Calculated properties

SbSeCl in C2/m, monoclinic by LDA -> calculated VBM–CBM gap 0.4 eV
In4BiSb3 in I4mm, tetragonal by HSE06 -> calculated VBM–CBM gap 0.0 eV
KNaSnPbBr6 in R3 by LDA -> calculated VBM–CBM gap 2.2 eV
NaLiScMnSe4 in P2/m, monoclinic by HSE06 -> calculated VBM–CBM gap 0.0 eV
In4Ga3P7 in R3m, rhombohedral by r2SCAN -> calculated VBM–CBM gap 1.1 eV
Ga3NAs2 in I-4m2, tetragonal, +1.5% (001) biaxial strain, out-of-plane dimension fixed by r2SCAN0 -> calculated VBM–CBM gap 1.1 eV
Ag2SOH2 in Pmn21 by PBEsol -> calculated VBM–CBM gap 0.8 eV
OsAsSb in Pmn2_1, orthorhombic by TASK -> calculated VBM–CBM gap 0.8 eV
In3AlAs4 in Amm2 by HSE06 -> calculated VBM–CBM gap 0.9 eV
YGaF6 in Fm-3m, cubic by DD-r2SCANH -> calculated VBM–CBM gap 13.1 eV
SnSiS4 in I-4, tetragonal by GLLB-SC -> calculated VBM–CBM gap 4.0 eV
B2NP in P-4m2, tetragonal, (110) in-plane biaxial strain of -3% by RS-DDH -> calculated VBM–CBM gap 1.7 eV